* stibnite Sb2S3 (Pnma), interstitial Co: r²SCAN+rVV10 (remark: this charge state isn't settled) distance between Co and its nearest neighbor S in the +3 charge state 2.36 Å